Computed values

| crystal | theory | remark | migration activation energy E$_a$,m parallel to [001] [eV] | migration activation energy E$_a$,m parallel to [1$\bar{2}$0] [eV] | excess migration barrier over bulk for the easiest direction [eV] | migration barrier in the easiest direction minus the bulk's, plus the segregation energy [eV] |
|---|---|---|---|---|---|---|
| diffusion of the pair of substitutional Nb and a vacancy on Al sites along the Σ5 (210)[001] symmetric tilt grain boundary in L12 Al3Sc | DFT-PBEsol | not checked against measurements | 0.79 | 1.23 | -0.52 | -1.77 |